{"compound": "Ni2Al3", "space_group": "P-3m1", "system": "vacancy-mediated migration of Fe, replacing aluminum, with an aluminum-site vacancy as its partner", "method": "PBEsol on r2SCAN geometries", "remark": "not checked against measurements; activation energies built on it missed their lab check", "in-plane migration barrier, (001) plane [eV]": 0.95, "upper bound on the 3D migration barrier [eV]": 1.07, "highest saddle-point energy for solute jumps, relative to the most stable solute–vacancy pair [eV]": 1.07}